half-Heusler MgCuSn, r2SCAN structure / LAK / average Fermi velocity 11.2 ×10⁵ m/s